formula; space group; system; theory; result; observed
VTiZrSi₃; Amm2, No. 38; strained +2.25% in shear between [001] and [010]; MS2; density of states within about 0.2 eV of the Fermi level 0.412 states/eV per atom; -
MoNbSe₂Te₂; -; 2D form, both in-plane lattice constants changed by -1.5%; WC; density of states within about 0.2 eV of the Fermi level 0.451 states/eV per atom; -
CsCl-type CuSc; -; -; PBE; "density of states within about 0.2 eV of the Fermi level 0.712 states/eV per atom; mean Fermi velocity 4.685 10⁵ m/s"; -
Ta3Cu; Pm-3m; -; MS2; "density of states within about 0.2 eV of the Fermi level 1.125 states/eV per atom; mean Fermi velocity 3.695 10⁵ m/s"; -
NbW₂CN₂; Pm, No. 6; -; LAK; density of states within about 0.2 eV of the Fermi level 0.298 states/eV per atom; -
NbTi₂Ge₆; C222, No. 21; (010)-plane biaxial strain: -3%; PBEsol; density of states within about 0.2 eV of the Fermi level 0.333 states/eV per atom; -
Co₄MoNb; F4̄3m, No. 216; [111] axis strained by +3%, remaining dimensions unchanged; PW91; density of states within about 0.2 eV of the Fermi level 1.789 states/eV per atom; -
AgZrGe; I4/mmm, No. 139; -; LDA; density of states within about 0.2 eV of the Fermi level 0.286 states/eV per atom; -
Ga4S3Te3; C2/m; at 3 GPa; LDA; density of states within about 0.2 eV of the Fermi level 0.249 states/eV per atom; -
Ni₂Hf₂GeSi₃; Pm, No. 6; [100] axis strained by +2%, remaining dimensions unchanged; PBE; "density of states within about 0.2 eV of the Fermi level 0.514 states/eV per atom; energy relative to the unstrained cell 4.306 meV/atom; uniaxial stress, positive in tension 3.972 GPa"; -
ZrScC₂; R3̄m, No. 166; -; PBEsol; "density of states within about 0.2 eV of the Fermi level 0.466 states/eV per atom; mean Fermi velocity 5.726 10⁵ m/s"; -
PdFe; P-6m2; -; LAK; "density of states within about 0.2 eV of the Fermi level 0.973 states/eV per atom; mean Fermi velocity 3.287 10⁵ m/s; spin polarisation near the Fermi level -75.52 %; largest spin moment on one atom 3.269 μB"; PdFe (CuAu type, P4/mmm): ordered moment 2.9 μB (for Fe, ordered state)
RuZrSi₂; Pmn2₁, No. 31; -; r2SCAN+rVV10; density of states within about 0.2 eV of the Fermi level 0.477 states/eV per atom; -
Cu₃BeO₄; P3m1, No. 156; -; PBE+U; "density of states within about 0.2 eV of the Fermi level 0.712 states/eV per atom; largest spin moment on one atom 0.001 μB"; -
CdLi₃; Fm3̄m, No. 225; -; PBE; "density of states within about 0.2 eV of the Fermi level 0.458 states/eV per atom; mean Fermi velocity 7.757 10⁵ m/s"; -
Cd₂PdPt; C2/m, No. 12; -; r2SCAN; "density of states within about 0.2 eV of the Fermi level 0.423 states/eV per atom; mean Fermi velocity 7.004 10⁵ m/s"; -